Simulation summary

Crystal	Symmetry	System	Functional	Remark	Result
KAgC2	P4/mmm	-1.5% biaxial strain in the (110) plane	DFT-LDA	-	softest optical mode frequency at q = 0 (negative if unstable) 62.24 cm-1
In2NP	R3m, No. 160	-	PET-OMat-S (machine-learned potential)	without LO-TO splitting	highest optical phonon frequency at Γ 499 cm-1